Simulation summary

Calculations on Sr on Hf's site next to W on Hf's site in monoclinic HfO2 (space group P21/c) with HSE06 hybrid DFT yield a binding energy of the complex (positive = bound) for Sr_Hf^2- + W_Hf^2+ -> (Sr_Hf-W_Hf)^0 of 1.27 eV, a binding energy of the complex (positive = bound) for Sr_Hf^2- + W_Hf^+ -> (Sr_Hf-W_Hf)^- of 0.72 eV, a binding energy of the complex (positive = bound) for Sr_Hf^2- + W_Hf^0 -> (Sr_Hf-W_Hf)^2- of 0.19 eV and a binding energy of the complex (positive = bound) for Sr_Hf^2- + W_Hf^- -> (Sr_Hf-W_Hf)^3- of -0.45 eV.